Simulation summary

α-GaN, S–Ca defect pair ($\mathrm{S_{N}}$–$\mathrm{Ca_{Ga}}$), charge 0, atom: S with 3 Ga at 2.23 Å and 1 Ca at 2.53 Å, part of the defect | r2SCAN ΔSCF (remark: such values missed their lab check, which had only other elements) | S 2p XPS chemical shift vs. S on the N site (q = +1): -0.77 eV | initial-state S 2p binding-energy shift with respect to the S_N defect with charge +1: -0.87 eV | final-state contribution to the S 2p core-level shift relative to S on the N site in charge state +1: 0.10 eV
product-side complex on the gas-phase ligand-exchange pathway from WH$_3$Cl$_2$ + SiH$_4$ to WH$_4$Cl + SiH$_3$Cl, spin multiplicity 2 | PW6B95-D3(BJ)//ωB97X-D3(BJ) (remark: not checked against measurements; strong spin-orbit coupling is left out) | enthalpy relative to the separated reactants at 298 K: -24.9 kJ/mol
amorphous In-Zn oxide (In:Zn = 1:1), O atom (neighbours Zn at 1.97 Å (which has 4 O), In at 2.07 Å (6 O), Zn at 2.08 Å (4 O), In at 2.31 Å (6 O)), defect-free, quenched sample 5, 1 eV broadening, energy scale calibrated to ZnO's measured peak | r2SCAN with half a core hole (remark: such values missed their lab check; a learned potential made the glass) | oxygen K-edge XAS onset (0.25 Mb cross-section threshold): 531.59 eV | centroid energy of the O K-edge absorption spectrum between 528 and 548 eV: 538.31 eV | energy position of peak 1 of 2 in the O K-edge X-ray absorption near-edge structure: 534.9 eV | energy position of oxygen K-edge XANES peak 2 of 2: 537.7 eV
SiO$_2$ on a 4H-SiC(11$\bar{2}$0) substrate, O atom (bonded to 1 C at 1.42 Å and 1 Si at 1.68 Å with an angle of 116°; 1.4 Å from the defect's centre; 0.4 Å into the amorphous SiO2 from the interface) at a Si vacancy (charge +1; spin moment 1 μB; 0.7 Å into the 4H-SiC from the interface) in a stack | PBEsol ΔSCF on HSE06 geometries (remark: atoms' shifts narrowly missed their lab check; one small model of the interface; includes a wider rearrangement of the stack; atoms move off their sites) | initial-state contribution to the O 1s core-level shift relative to the same atom without the defect: 1.02 eV | final-state contribution to the O 1s core-level shift relative to the same atom without the defect: -0.20 eV
Zr(CH3CH(CH2)CH3)Cl3 adsorbed on Al-terminated D023-ZrAl3(110) | rev-vdW-DF2 | total net Bader charge summed over the adsorbate atoms: -1.56 e | adsorbate-induced work function change, one adsorbate per 1.47 nm²: -0.08 eV | maximum harmonic vibrational wavenumber of the adsorbate: 2997 cm-1
(0001) facet of LaF$_3$, ligand transfer F* + BBr3 → Br* + BFBr2, which hands Br to a top La atom (originally bonded to 9 F), lateral cell area of 1.33 nm² | rev-vdW-DF2//r2SCAN+rVV10 (remark: not checked against measurements) | E$_{ads}$ before reaction (negative = bound): -1.17 eV | overall reaction energy, separated reactants to separated products: -0.79 eV | ΔE$_{rxn}$ (separated reactants → adsorbed products, before desorption): -1.81 eV | E$_{des}$ of the gaseous product: 1.02 eV
MgZnSe$_2$ (P$\bar{4}$m2, No. 115), Mg-site Pt, chemically ordered alloy | DD-RSH-CAM | lowest charge state that is stable: -2 e
fluorinated wurtzite ZnO(10-10), with 11.9 F per nm², ligand transfer F* + AlCl(CH3)2 → CH3* + AlFCl(CH3), which hands CH3 to a top Zn atom (originally bonded to 4 F and 1 O), 1.34 nm² cell | r2SCAN+rVV10 (remark: not checked against measurements; the surface is metastable, as it has a lower form) | energy of the deepest minimum found relative to the separated reactants: -2.67 eV | ΔE$_r$ from the lowest-energy bound state found to the separated products: 2.29 eV
Hf-alloyed SrZrO$_3$ perovskite with 6 Hf on the Zr sublattice per 8 formula units, single SQS cell clamped at its stress-free shape and volume, P21/m space group, pseudocubic setting with a ≤ b ≤ c, one domain, T = 0 K | r2SCAN+rVV10 with PBEsol's Born charges and ε∞ (remark: this method missed its lab check) | lowest principal value of the static dielectric constant κ: 26.7 | middle eigenvalue of ε$_{static}$: 29.9 | static dielectric constant κ along the highest-permittivity principal axis: 30.5
glassy HfOF$_2$, ligand transfer F* + BCl3 → Cl* + BFCl2, which hands Cl to a top Hf atom (originally bonded to 6 F), lateral cell area of 1.39 nm² | r2SCAN+rVV10 (remark: this method missed its lab check on barriers; a lower path may exist; one site of one small amorphous model; the barrier may be largely the molecule's release from another site) | activation barrier relative to the adsorbed state: 0.54 eV | energy of the transition state relative to the isolated reactants: -0.15 eV | reverse barrier height referenced to the adsorbed products: 0.54 eV
hydroxylated m-HfO$_2$($\bar{1}$11) with 2.3 terminal and 2.3 bridging OH groups per nm², band of the bend of OH bonded to two Hf (the lower in wavenumber of 2 such; 2 modes per cell) at the reacting site before the step O-H* + ZrCl4 → O-ZrCl3* + HCl, lateral cell size 1.3 nm² | rev-vdW-DF2 (remark: not checked against measurements) | infrared band strength per cell for out-of-plane polarisation: 49 km/mol
gas-phase reaction Ru(C2H5)Cp(CO)2 + Si(OH)(OSiH3)3 → Ru(OSi(OSiH3)3)Cp(CO)2 + C2H6, second reactant: a molecular model of a lone silanol; surface modeled: silica | PBE0-D3(BJ)//ωB97X-D3(BJ) (remark: not checked against measurements) | enthalpy of reaction at 298 K: -19.0 kJ/mol